PET-OMat-S (machine-learned potential) predicts that Ta2Co3Al (P4/mmm) has a ΔHf of -0.30 eV/atom.
PBEsol gives MgCrCl6 (R-3) a ΔHf of -1.22 eV/atom.